Relaxed structures from a DFT study of interstitial H in amorphous Al-Sn-Zn oxide (Al:Sn:Zn = 1:2:4)

They can include metastable forms and reference structures, such as a clean host or a free molecule. Learned potentials proposed many of the starting structures, and made any amorphous part.

A periodic cell (Al10HO95Sn20Zn40, charge +1), relaxed in r2SCAN:
166
Lattice="12.5944 0 0 0 12.5944 0 0 0 12.5944" pbc="T T T"
O 11.547 5.394 0.018
Zn 8.097 7.496 0.417
Al 6.701 0.092 0.534
Sn 9.507 1.889 0.594
Zn 3.56 1.149 0.734
O 11.233 1.021 0.991
O 3.888 3.406 1.204
O 0.474 8.051 1.242
O 9.32 6.212 1.255
Zn 6.171 9.749 1.311
O 7.869 1.136 1.359
Sn 11.28 7.007 1.391
Zn 2.465 7.897 1.535
O 0.322 11.237 1.507
Zn 5.733 2.881 1.577
O 0.795 3.207 1.58
O 9.815 10.828 1.609
O 6.044 11.546 1.676
O 5.12 8.122 1.851
O 7.784 8.822 1.933
Zn 11.664 3.99 2.003
O 9.736 3.31 2.173
Zn 2.476 4.333 2.166
Sn 11.234 12.13 2.373
O 3.08 0.409 2.484
O 2.498 9.657 2.52
Zn 8.52 5.016 2.622
Zn 0.441 9.444 2.63
Al 9.249 9.472 2.64
O 6.67 4.166 2.686
O 2.573 6.232 2.704
O 5.599 1.357 2.848
O 11.921 5.735 2.849
O 10.557 8.296 2.782
Zn 1.835 11.602 2.938
Zn 4.814 12.08 3.021
Zn 6.584 7.645 3.102
Zn 7.408 0.869 3.422
Zn 0.701 2.139 3.359
O 9.714 0.557 3.523
O 0.093 0.341 3.646
Zn 3.876 1.853 3.635
Zn 0.957 6.507 3.734
O 11.645 10.554 3.738
O 2.385 3.08 3.818
O 7.836 6.443 3.773
Zn 3.77 9.316 3.938
O 11.758 3.141 4.029
Sn 9.857 2.571 4.215
Zn 3.845 6.63 4.212
O 0.126 8.18 4.283
O 9.272 9.736 4.368
O 5.281 8.002 4.499
O 7.848 2.423 4.589
Sn 6.295 3.868 4.615
Al 10.965 8.879 4.587
O 4.545 11.013 4.581
O 9.598 4.691 4.766
Zn 11.563 5.011 4.781
O 4.39 4.928 4.889
O 1.659 11.005 4.914
Zn 9.061 11.53 4.889
O 2.776 8.002 5.117
O 5.002 2.441 5.188
O 7.342 12.315 5.239
O 1.016 5.175 5.285
Sn 12.375 11.647 5.327
Sn 2.732 3.983 5.59
Sn 8.56 6.328 5.608
O 10.338 7.506 5.703
Sn 1.188 8.748 5.962
Zn 5.928 11.265 6.029
O 7.01 4.978 6.103
Zn 3.225 11.206 6.107
O 10.491 11.944 6.062
O 10.004 2.141 6.233
Al 5.773 8.157 6.168
O 12.012 9.733 6.192
O 7.521 7.989 6.26
Zn 8.037 1.225 6.397
O 2.76 2.109 6.503
O 0.13 0.508 6.675
O 11.5 5.215 6.849
O 5.322 9.646 7.012
Sn 4.718 1.879 7.109
O 4.483 12.446 7.084
Al 0.715 5.486 7.157
O 0.424 7.276 7.236
O 2.247 9.918 7.248
Zn 10.444 3.692 7.343
O 2.395 4.916 7.321
O 6.641 1.948 7.43
O 5.075 7.064 7.396
Sn 10.836 0.659 7.537
Zn 1.699 0.878 7.62
Zn 5.65 5.234 7.573
Sn 10.992 7.176 7.649
O 9.041 6.369 7.727
H 12.328 9.751 7.871
Zn 8.194 8.484 7.992
O 4.639 3.636 8.059
O 8.929 0.805 8.232
O 11.47 2.311 8.588
O 10.047 8.776 8.645
Zn 7.367 3.024 8.797
Sn 4.789 8.45 8.84
O 12.474 9.655 8.848
O 9.265 3.811 8.9
Zn 2.974 3.97 8.926
O 0.42 4.738 8.887
Zn 4.785 11.905 8.981
O 11.292 12.005 8.997
O 2.123 12.099 9.029
O 6.9 4.965 9.108
O 1.773 2.217 9.152
Al 8.608 5.426 9.169
O 2.743 8.028 9.219
Sn 1.899 10.015 9.218
Al 0.256 3.041 9.339
O 6.787 8.663 9.302
O 6.592 11.567 9.424
Al 10.764 10.357 9.455
O 11.088 6.505 9.6
O 4.027 10.207 9.673
O 4.391 1.13 9.832
O 9.01 10.812 9.824
Sn 8.223 0.109 9.983
O 7.156 1.817 10.325
Zn 10.128 2.693 10.267
O 4.848 6.988 10.431
Sn 2.483 0.811 10.546
O 2.563 4.739 10.629
Sn 12.356 5.454 10.744
Zn 9.859 7.729 10.667
Sn 7.208 10.068 10.706
O 8.748 6.111 10.754
Sn 2.808 6.765 10.848
Al 5.531 1.985 10.936
Zn 6.216 5.343 10.871
Zn 11.476 12.51 10.912
O 12.241 3.373 10.974
O 9.794 0.921 11.15
O 5.157 3.682 11.238
O 0.874 7.018 11.15
O 1.505 10.024 11.192
O 11.331 10.529 11.187
O 0.6 0.624 11.457
O 8.516 8.906 11.71
Zn 3.686 10.207 11.717
O 7.528 11.818 11.847
O 2.662 2.336 11.9
O 9.262 3.35 11.918
Zn 0.156 8.785 11.904
O 5.664 9.451 11.977
Al 3.605 4.015 12.065
O 3.088 12.095 12.07
Zn 9.528 5.153 12.249
O 10.909 8.142 12.32
O 3.215 8.319 12.305
Zn 1.144 11.524 12.432
Zn 0.608 2.332 12.491
O 6.641 6.299 12.537
Zn 10.003 10.025 12.456
O 5.48 1.277 12.576
O 3.676 5.81 12.559
Sn 5.03 7.41 12.584

A periodic cell (Al10HO95Sn20Zn40, charge +1), relaxed in HSE06:
166
Lattice="12.5944 0 0 0 12.5944 0 0 0 12.5944" pbc="T T T"
Zn 8.107 7.5 0.421
Al 6.71 0.09 0.531
Sn 9.508 1.881 0.609
Zn 3.575 1.129 0.718
O 11.208 0.998 0.998
O 3.888 3.419 1.193
O 0.471 8.033 1.244
O 9.33 6.207 1.256
Zn 6.206 9.752 1.288
O 7.875 1.131 1.354
Sn 11.278 7.004 1.381
Zn 2.467 7.896 1.538
O 0.325 11.242 1.515
Zn 5.725 2.903 1.594
O 0.782 3.204 1.583
O 9.835 10.822 1.617
O 6.059 11.545 1.673
O 5.143 8.131 1.834
O 7.806 8.828 1.937
Zn 11.656 3.982 2.028
O 9.735 3.291 2.187
Zn 2.473 4.326 2.168
Sn 11.239 12.125 2.381
O 3.086 0.401 2.479
O 2.483 9.644 2.536
Zn 0.43 9.434 2.629
Al 9.273 9.467 2.642
O 6.666 4.178 2.72
Zn 8.533 5.029 2.654
O 2.571 6.229 2.716
O 5.594 1.361 2.836
O 11.91 5.737 2.84
O 10.581 8.296 2.775
Zn 1.83 11.602 2.944
Zn 4.812 12.073 3.001
Zn 6.588 7.668 3.114
Zn 7.398 0.875 3.427
Zn 0.688 2.14 3.365
O 9.725 0.558 3.527
Zn 3.868 1.851 3.629
O 0.081 0.339 3.653
Zn 0.944 6.505 3.727
O 11.649 10.559 3.744
O 2.376 3.076 3.829
O 7.861 6.48 3.778
O 11.741 3.139 4.037
Zn 3.755 9.313 3.957
Sn 9.852 2.559 4.219
Zn 3.831 6.616 4.244
O 0.126 8.176 4.299
O 9.287 9.727 4.367
O 5.271 7.989 4.509
O 7.853 2.427 4.587
Sn 6.295 3.856 4.63
Al 10.974 8.879 4.593
O 4.54 11.015 4.576
O 9.58 4.694 4.764
Zn 11.546 5.008 4.785
O 4.371 4.904 4.912
O 1.656 11.026 4.923
Zn 9.079 11.526 4.883
O 2.763 8.006 5.137
O 5.017 2.424 5.174
O 7.356 12.307 5.235
O 1.005 5.171 5.285
Sn 12.377 11.647 5.329
Sn 2.71 3.98 5.592
Sn 8.556 6.338 5.608
O 10.333 7.508 5.714
Sn 1.176 8.74 5.974
Zn 5.923 11.27 6.013
O 7 4.994 6.082
Zn 3.229 11.189 6.114
O 10.502 11.948 6.063
O 10.005 2.135 6.231
Al 5.767 8.155 6.175
O 12.02 9.737 6.188
O 7.513 7.984 6.269
Zn 8.035 1.214 6.403
O 2.768 2.119 6.501
O 0.124 0.5 6.679
O 11.492 5.212 6.854
O 5.316 9.646 7.008
Sn 4.723 1.887 7.086
O 4.486 12.464 7.084
Al 0.7 5.484 7.154
O 0.406 7.273 7.234
O 2.37 4.903 7.314
O 2.229 9.911 7.253
O 6.639 1.971 7.41
Zn 10.441 3.682 7.353
O 5.071 7.074 7.41
Sn 10.834 0.657 7.535
Zn 1.688 0.89 7.623
Zn 5.651 5.237 7.569
Sn 10.983 7.17 7.648
O 9.041 6.361 7.721
H 12.332 9.765 7.874
O 4.632 3.631 8.037
Zn 8.192 8.498 7.993
O 8.932 0.796 8.235
O 11.468 2.305 8.592
O 10.053 8.77 8.644
Zn 7.355 3.022 8.805
Sn 4.788 8.459 8.841
O 12.479 9.674 8.845
O 9.258 3.809 8.905
Zn 2.965 3.956 8.912
O 0.416 4.737 8.889
Zn 4.792 11.916 8.982
O 11.28 12.006 8.988
O 2.118 12.099 9.036
O 6.899 4.967 9.107
O 1.761 2.215 9.157
Al 8.604 5.423 9.165
O 2.753 8.038 9.233
Sn 1.899 10.019 9.218
Al 0.248 3.044 9.341
O 6.776 8.69 9.295
O 6.594 11.573 9.442
Al 10.761 10.362 9.453
O 11.103 6.514 9.59
O 4.022 10.21 9.658
O 4.379 1.125 9.847
O 9.004 10.811 9.814
Sn 8.226 0.104 9.984
O 7.148 1.8 10.317
Zn 10.111 2.689 10.274
O 4.852 7.009 10.43
Sn 2.477 0.809 10.547
O 2.602 4.747 10.616
Sn 12.354 5.463 10.73
O 8.766 6.106 10.744
Zn 9.863 7.731 10.662
Sn 7.212 10.073 10.705
Sn 2.828 6.762 10.845
Al 5.528 1.972 10.94
Zn 6.206 5.349 10.869
Zn 11.469 12.517 10.899
O 12.249 3.395 10.971
O 9.781 0.92 11.148
O 0.899 6.992 11.146
O 5.175 3.671 11.244
O 1.502 10.016 11.184
O 11.323 10.54 11.179
O 0.599 0.632 11.452
O 8.515 8.912 11.704
Zn 3.682 10.202 11.7
O 7.535 11.813 11.847
O 2.669 2.335 11.894
O 9.281 3.337 11.943
Zn 0.173 8.753 11.901
O 5.67 9.455 11.965
Al 3.622 4.018 12.055
O 3.074 12.094 12.059
Zn 9.536 5.15 12.246
O 10.913 8.145 12.32
O 3.222 8.311 12.303
Zn 1.128 11.524 12.422
Zn 0.635 2.359 12.472
O 3.7 5.816 12.543
O 6.643 6.324 12.519
Zn 10.006 10.026 12.453
O 5.485 1.262 12.572
O 11.546 5.42 12.585
Sn 5.037 7.423 12.578

A periodic cell (Al10HO95Sn20Zn40, charge +1), relaxed in r2SCAN:
166
Lattice="12.5944 0 0 0 12.5944 0 0 0 12.5944" pbc="T T T"
O 11.477 5.38 0.067
O 3.625 5.75 0.098
O 6.626 6.298 0.072
Sn 4.988 7.354 0.114
Al 6.711 0.12 0.507
Zn 8.065 7.527 0.527
Sn 9.52 1.926 0.626
Zn 3.604 1.187 0.75
O 11.279 1.084 0.952
O 0.433 8.1 1.211
O 7.845 1.201 1.349
O 3.907 3.382 1.252
O 9.299 6.24 1.32
Zn 6.129 9.783 1.303
Sn 11.262 7.039 1.401
O 0.347 11.289 1.454
O 0.816 3.227 1.586
Zn 2.39 7.922 1.564
O 9.816 10.883 1.598
Zn 5.745 3.02 1.666
O 6.08 11.586 1.681
O 5.102 8.174 1.925
Zn 11.685 4.027 1.999
O 7.753 8.901 1.968
O 9.761 3.328 2.189
Zn 2.494 4.363 2.189
Sn 11.277 12.175 2.323
O 3.044 0.469 2.485
O 2.461 9.697 2.501
Zn 0.401 9.477 2.606
Al 9.248 9.531 2.637
O 2.584 6.267 2.746
O 5.569 1.439 2.84
O 6.69 4.247 2.801
Zn 8.556 5.085 2.758
O 10.537 8.337 2.779
O 11.926 5.766 2.857
Zn 1.811 11.637 2.922
Zn 4.755 12.145 2.897
Zn 6.583 7.742 3.191
Zn 7.392 0.955 3.366
Zn 0.725 2.177 3.379
O 9.776 0.613 3.472
O 0.139 0.358 3.632
Zn 3.883 1.877 3.72
O 11.634 10.607 3.677
Zn 0.958 6.525 3.768
O 7.881 6.583 3.824
O 2.406 3.119 3.861
Zn 3.724 9.322 3.907
O 11.782 3.173 4.059
Sn 9.88 2.603 4.23
Zn 3.835 6.672 4.292
O 0.11 8.2 4.253
O 9.261 9.789 4.365
O 4.467 11.08 4.467
O 7.864 2.446 4.609
O 5.26 8.084 4.573
Al 10.948 8.91 4.599
Sn 6.275 3.846 4.707
O 9.584 4.735 4.713
Zn 11.564 5.047 4.799
Zn 9.126 11.623 4.763
O 4.406 4.963 4.945
O 1.622 10.974 4.929
O 2.737 8.056 5.133
O 7.393 12.407 5.088
O 5.002 2.414 5.31
O 1.03 5.2 5.311
Sn 12.34 11.652 5.308
Sn 2.752 4.024 5.643
Zn 6.039 11.242 5.587
Sn 8.575 6.377 5.654
O 10.338 7.541 5.733
Sn 1.117 8.806 5.955
Zn 3.191 11.227 6.049
O 10.469 11.995 6.031
O 7.037 5.005 6.132
O 11.919 9.745 6.101
Al 5.785 8.29 6.23
O 9.997 2.164 6.253
O 7.51 8.026 6.313
Zn 8.029 1.267 6.392
O 0.101 0.515 6.648
O 2.766 2.178 6.556
O 11.494 5.238 6.857
O 5.495 9.916 6.858
Al 0.692 5.509 7.18
O 0.42 7.295 7.23
O 4.242 12.448 7.184
Sn 4.678 1.859 7.314
O 2.209 9.896 7.287
Zn 10.49 3.695 7.369
O 2.365 4.948 7.371
O 5.071 7.18 7.44
O 6.627 1.88 7.499
Sn 10.831 0.635 7.556
Zn 1.574 1.082 7.579
Zn 5.708 5.3 7.586
O 9.049 6.392 7.734
Sn 11.015 7.29 7.699
O 4.651 3.738 8.019
Zn 8.157 8.488 8.044
O 8.931 0.76 8.228
Zn 5.201 11.213 8.364
H 2.974 12.012 8.516
O 11.504 2.292 8.585
O 9.962 8.757 8.72
Zn 7.393 3.04 8.796
O 9.296 3.809 8.919
O 0.389 4.771 8.946
Zn 3.008 4.021 8.95
O 11.372 11.932 8.966
O 2.118 12.114 8.981
O 6.944 4.983 9.116
Sn 4.735 8.215 9.097
O 12.388 9.29 9.111
O 1.757 2.253 9.173
Al 8.679 5.443 9.189
Sn 1.719 9.696 9.211
O 2.692 7.811 9.317
O 6.713 8.707 9.328
Al 0.241 3.068 9.385
O 3.987 10.057 9.54
Al 10.868 10.279 9.462
O 10.922 6.41 9.607
O 6.534 11.615 9.581
O 4.37 1.39 9.691
O 9.034 10.804 9.862
Sn 8.256 0.106 10.011
O 7.202 1.825 10.332
Zn 10.126 2.715 10.308
Sn 2.577 0.877 10.534
O 4.833 6.839 10.576
O 2.608 4.676 10.689
Zn 9.768 7.721 10.704
Sn 12.232 5.454 10.778
O 8.64 6.089 10.816
Sn 7.203 10.085 10.767
Al 5.559 2.005 10.901
Zn 11.504 12.521 10.875
O 12.186 3.368 11.008
Zn 6.364 5.322 10.954
Sn 2.725 6.662 11.015
O 9.833 0.939 11.142
O 0.793 6.97 11.227
O 1.587 10.003 11.199
O 5.242 3.698 11.337
O 11.352 10.574 11.25
O 0.652 0.639 11.381
Zn 3.683 10.209 11.618
Zn 0.068 8.848 11.822
O 8.466 8.899 11.768
O 2.681 2.341 11.94
O 9.213 3.364 11.939
O 7.614 11.814 11.9
O 5.608 9.448 11.977
O 3.126 12.112 11.998
Al 3.648 3.976 12.112
Zn 9.444 5.159 12.337
O 10.858 8.14 12.308
O 3.203 8.263 12.339
Zn 9.957 10.071 12.441
Zn 1.181 11.547 12.377
O 5.453 1.199 12.484
Zn 0.598 2.295 12.518

A periodic cell (Al10HO95Sn20Zn40, charge +1), relaxed in HSE06:
166
Lattice="12.5944 0 0 0 12.5944 0 0 0 12.5944" pbc="T T T"
O 11.48 5.404 0.038
O 3.646 5.758 0.087
O 6.628 6.318 0.057
Sn 4.995 7.363 0.112
Al 6.713 0.115 0.503
Zn 8.079 7.528 0.527
Sn 9.514 1.918 0.647
Zn 3.608 1.185 0.739
O 11.249 1.063 0.96
O 3.899 3.392 1.245
O 0.427 8.089 1.208
O 7.851 1.181 1.349
O 9.31 6.232 1.319
Zn 6.166 9.781 1.28
Sn 11.264 7.036 1.388
O 0.347 11.298 1.459
O 0.799 3.226 1.591
Zn 2.387 7.926 1.56
O 9.834 10.877 1.603
Zn 5.729 3.036 1.683
O 6.078 11.582 1.669
O 5.125 8.179 1.91
Zn 11.673 4.021 2.026
O 7.776 8.901 1.973
O 9.752 3.311 2.204
Zn 2.485 4.359 2.194
Sn 11.281 12.171 2.329
O 3.047 0.464 2.48
O 2.443 9.688 2.516
Zn 0.386 9.468 2.605
Al 9.273 9.525 2.637
O 5.561 1.44 2.835
O 6.678 4.249 2.829
Zn 8.555 5.093 2.772
O 11.916 5.77 2.847
O 2.579 6.268 2.754
O 10.559 8.335 2.771
Zn 1.801 11.639 2.926
Zn 4.751 12.138 2.879
Zn 6.587 7.76 3.203
Zn 7.38 0.961 3.371
Zn 0.71 2.178 3.384
O 9.79 0.615 3.478
O 0.131 0.355 3.638
Zn 3.872 1.875 3.718
O 11.636 10.614 3.681
Zn 0.945 6.527 3.763
O 7.884 6.593 3.834
O 2.396 3.117 3.873
Zn 3.7 9.326 3.93
O 11.761 3.171 4.063
Sn 9.871 2.593 4.236
Zn 3.823 6.668 4.313
O 0.107 8.199 4.27
O 9.275 9.78 4.362
O 4.46 11.086 4.465
O 7.863 2.45 4.609
O 5.252 8.081 4.584
Al 10.954 8.907 4.606
Sn 6.272 3.839 4.72
O 9.57 4.733 4.724
Zn 11.549 5.042 4.803
Zn 9.146 11.62 4.756
O 1.617 10.985 4.942
O 4.386 4.947 4.959
O 7.407 12.396 5.08
O 2.722 8.062 5.153
O 5.011 2.406 5.303
O 1.02 5.199 5.311
Sn 12.34 11.651 5.309
Sn 2.733 4.026 5.643
Zn 6.044 11.231 5.558
Sn 8.568 6.377 5.654
O 10.329 7.536 5.74
Sn 1.105 8.804 5.967
O 10.479 11.996 6.034
O 7.023 5.014 6.119
O 11.923 9.75 6.095
Zn 3.192 11.225 6.06
O 9.995 2.154 6.25
Al 5.784 8.292 6.237
O 7.507 8.017 6.32
Zn 8.026 1.251 6.395
O 2.769 2.191 6.555
O 0.096 0.505 6.654
O 11.489 5.232 6.863
O 5.513 9.923 6.85
Al 0.682 5.512 7.176
O 0.397 7.296 7.229
O 4.237 12.465 7.197
Sn 4.68 1.868 7.295
O 2.194 9.891 7.296
Zn 10.483 3.683 7.376
O 2.348 4.944 7.362
O 6.621 1.894 7.485
O 5.072 7.194 7.455
Sn 10.83 0.63 7.555
Zn 1.571 1.089 7.578
Zn 5.702 5.3 7.586
O 9.047 6.376 7.729
Sn 10.999 7.263 7.691
O 4.64 3.732 8.007
Zn 8.165 8.513 8.038
O 8.935 0.747 8.229
Zn 5.209 11.216 8.361
H 2.985 12.043 8.52
O 11.501 2.286 8.581
O 9.981 8.75 8.709
Zn 7.386 3.03 8.806
O 9.289 3.805 8.928
Zn 2.992 4.009 8.939
O 0.389 4.771 8.944
O 11.363 11.932 8.96
O 2.133 12.13 8.986
O 6.938 4.979 9.117
Sn 4.746 8.219 9.107
O 12.41 9.306 9.13
O 1.744 2.257 9.176
Al 8.666 5.434 9.184
Sn 1.733 9.689 9.216
O 2.709 7.82 9.333
O 6.715 8.721 9.324
Al 0.229 3.071 9.381
O 3.995 10.052 9.528
Al 10.883 10.278 9.462
O 10.943 6.418 9.597
O 6.558 11.604 9.569
O 4.357 1.398 9.705
O 9.039 10.799 9.865
Sn 8.263 0.096 10.01
O 7.194 1.804 10.326
Zn 10.115 2.714 10.322
Sn 2.571 0.886 10.534
O 4.839 6.855 10.578
O 2.636 4.689 10.682
Zn 9.774 7.72 10.694
Sn 12.241 5.466 10.762
O 8.658 6.082 10.804
Sn 7.211 10.085 10.761
Al 5.556 1.994 10.904
Zn 11.499 12.525 10.865
O 12.184 3.39 10.998
Zn 6.353 5.321 10.955
Sn 2.744 6.664 11.017
O 9.822 0.934 11.137
O 0.816 6.955 11.221
O 1.605 10.004 11.193
O 11.359 10.578 11.248
O 5.254 3.688 11.346
O 0.652 0.65 11.378
Zn 3.689 10.218 11.606
Zn 0.071 8.837 11.802
O 8.466 8.904 11.762
O 2.679 2.35 11.935
O 7.608 11.809 11.891
O 9.224 3.349 11.969
O 5.617 9.452 11.963
O 3.118 12.125 11.987
Al 3.659 3.981 12.105
Zn 9.46 5.156 12.328
O 10.857 8.14 12.306
O 3.215 8.257 12.339
Zn 9.961 10.071 12.436
Zn 1.174 11.553 12.368
O 5.456 1.191 12.484
Zn 0.618 2.326 12.498

A periodic cell (Al10HO95Sn20Zn40, charge +1), relaxed in r2SCAN:
166
Lattice="12.5944 0 0 0 12.5944 0 0 0 12.5944" pbc="T T T"
O 11.543 5.41 0.009
Sn 5.015 7.384 0.024
Zn 8.104 7.544 0.36
Al 6.714 0.095 0.535
Sn 9.509 1.939 0.618
Zn 3.536 1.151 0.734
O 11.225 1.06 0.997
O 3.871 3.377 1.204
O 9.309 6.249 1.221
O 0.456 8.074 1.219
O 7.869 1.16 1.34
Sn 11.281 7.027 1.379
Zn 6.145 9.731 1.366
Zn 2.426 7.901 1.535
O 0.306 11.265 1.509
Zn 5.719 2.851 1.564
O 0.787 3.215 1.577
O 9.791 10.852 1.61
O 6.074 11.541 1.672
O 5.13 8.1 1.876
O 7.787 8.809 1.93
Zn 11.667 4.011 2.021
O 9.71 3.36 2.187
Zn 2.475 4.337 2.167
Sn 11.222 12.156 2.373
O 3.083 0.402 2.49
Zn 8.449 5.024 2.506
O 2.49 9.669 2.509
Zn 0.423 9.457 2.619
Al 9.246 9.482 2.638
O 6.634 4.162 2.652
O 2.56 6.236 2.706
O 10.555 8.31 2.77
O 5.608 1.341 2.853
O 11.904 5.755 2.854
Zn 1.819 11.611 2.945
Zn 4.814 12.07 3.005
Zn 6.606 7.624 3.125
Zn 7.418 0.882 3.434
Zn 0.695 2.145 3.364
O 9.689 0.59 3.515
O 0.079 0.354 3.649
Zn 3.886 1.843 3.639
Zn 0.952 6.522 3.747
O 11.619 10.581 3.709
O 2.391 3.067 3.812
O 7.832 6.368 3.78
Zn 3.738 9.322 3.949
O 11.747 3.154 4.02
Sn 9.845 2.598 4.237
Zn 3.816 6.654 4.229
O 0.135 8.195 4.263
O 9.257 9.733 4.366
O 5.281 8.004 4.499
O 7.836 2.454 4.587
Sn 6.292 3.905 4.598
Al 10.972 8.89 4.596
O 4.537 11.016 4.575
Zn 11.578 5.028 4.802
O 9.634 4.659 4.91
O 4.389 4.945 4.875
O 1.644 11.013 4.921
Zn 9.051 11.526 4.882
O 2.752 8.03 5.131
O 5.009 2.468 5.192
O 7.342 12.325 5.245
O 1.028 5.155 5.279
Sn 12.352 11.636 5.326
Sn 2.744 3.97 5.578
Sn 8.584 6.309 5.618
O 10.349 7.496 5.702
Sn 1.151 8.786 5.99
Zn 5.921 11.269 6.013
O 7.007 4.971 6.119
O 11.944 9.718 6.118
Zn 3.218 11.203 6.111
O 10.471 11.959 6.056
O 7.521 7.961 6.247
Al 5.776 8.161 6.165
O 9.984 2.125 6.253
Zn 8.052 1.229 6.405
O 2.776 2.099 6.51
O 0.132 0.535 6.636
O 11.522 5.227 6.874
O 5.34 9.652 7.011
Sn 4.731 1.873 7.106
O 4.492 12.44 7.082
Al 0.735 5.473 7.153
O 0.462 7.256 7.199
Zn 10.421 3.72 7.311
O 2.42 4.898 7.312
O 2.263 9.919 7.255
O 5.077 7.073 7.399
Sn 10.86 0.651 7.538
O 6.653 1.891 7.473
Zn 1.698 0.848 7.613
Zn 5.64 5.244 7.57
O 9.056 6.399 7.744
Sn 11.058 7.243 7.655
Zn 8.174 8.328 8.02
O 4.677 3.622 8.087
O 8.944 0.71 8.239
O 11.461 2.303 8.598
O 10.044 8.784 8.649
H 8.747 10.838 8.716
Zn 7.309 3.089 8.773
Sn 4.768 8.454 8.836
O 9.25 3.814 8.889
Zn 2.982 3.95 8.92
O 0.45 4.73 8.889
O 11.426 11.941 8.926
Zn 4.761 11.886 8.975
O 2.123 12.078 9.028
O 1.772 2.205 9.14
O 6.91 5.012 9.11
O 12.553 9.347 9.052
Al 8.634 5.442 9.178
O 2.756 8.006 9.228
Sn 1.823 9.967 9.219
Al 0.259 3.035 9.332
O 6.778 8.691 9.305
Al 11.068 10.247 9.369
O 6.611 11.584 9.434
O 11.084 6.484 9.586
O 9.044 10.851 9.639
O 4.033 10.198 9.685
O 4.39 1.117 9.833
Sn 8.178 0.212 10.025
O 7.132 1.892 10.332
Zn 10.15 2.726 10.262
Sn 2.471 0.798 10.539
O 4.862 6.991 10.451
O 2.579 4.73 10.622
Zn 9.883 7.771 10.628
Sn 12.362 5.456 10.732
Sn 7.104 10.076 10.746
O 8.751 6.162 10.752
Zn 11.468 12.517 10.842
Al 5.498 1.999 10.941
Zn 6.2 5.36 10.87
Sn 2.82 6.75 10.85
O 12.231 3.377 10.965
O 9.792 0.935 11.118
O 5.151 3.693 11.25
O 0.892 6.992 11.181
O 11.262 10.578 11.158
O 1.548 10.051 11.25
O 0.577 0.633 11.442
O 8.516 8.989 11.657
Zn 3.622 10.197 11.722
Zn 0.157 8.784 11.819
O 7.567 11.832 11.827
O 2.651 2.336 11.885
O 9.269 3.371 11.911
O 5.629 9.467 12.02
Al 3.591 4.005 12.067
O 3.085 12.122 12.082
Zn 9.543 5.183 12.222
O 10.9 8.17 12.296
O 3.214 8.29 12.321
Zn 1.131 11.55 12.445
Zn 0.595 2.332 12.49
O 6.653 6.316 12.537
Zn 10.022 10.041 12.476
O 5.484 1.265 12.569
O 3.674 5.786 12.575
